First-principles data

* CuCl (copper monochloride) (space group #164), temperature: 600, doping: 21: r²SCAN's bands with HSE06's correction to the gap (with spin-orbit coupling) calculated band gap with spin-orbit coupling, negative for an overlap 2.72 eV